DFT results

Mg3 P2 (space group No. 12) / DFT-r2SCAN / magnetic moment per atom: 0.0 μB per atom
Al1 O6 Y3 (space group No. 148) / r2SCANh / magnetic moment per atom: 0.0 μB per atom
Be1 P1 Si1 (space group No. 166) / DFT-r2SCAN / magnetic moment per atom: 0.0 μB per atom
BaPbLaFeO6 (space group P-1) / r2SCAN+U / magnetic moment per atom: 0.0 μB per atom
PdAs2O6 (space group P-31m) / DFT-HSE06 / magnetic moment per atom: 0.0 μB per atom
Nb3 Ni4 Sb4 (space group No. 215) / DFT-PBE / magnetic moment per atom: 0.0 μB per atom
As1 Ge1 Zr1 (space group No. 129) / DFT-PBE / magnetic moment per atom: 0.0 μB per atom
Ge1 Na4 Sn1 Zn2 (space group No. 59) / r2SCAN+rVV10 / magnetic moment per atom: 0.0 μB per atom
F6 Pa1 Tl1 (space group No. 148) / DFT-r2SCAN / magnetic moment per atom: 0.0 μB per atom
Cs1 K1 (space group No. 225) / DFT-PBE / magnetic moment per atom: 0.0 μB per atom
Ba2 Bi1 O6 Y1 (space group No. 12) / r2SCANh / magnetic moment per atom: 0.0 μB per atom
V2FeB6 (space group R-3m) / DFT-PBE / magnetic moment per atom: 0.0 μB per atom
K2Mo3Se7 (space group P321) / DFT-r2SCAN / magnetic moment per atom: 0.0 μB per atom
Au4 Ce1 In2 (space group No. 139) / DFT-PBE / magnetic moment per atom: 0.0 μB per atom
LiErPtSn (space group P63mc) / DFT-PBE (remark: 4f moments left out) / magnetic moment per atom: 0.0 μB per atom
ScRh2Al3 (space group P6/mmm) / DFT-r2SCAN / magnetic moment per atom: 0.0 μB per atom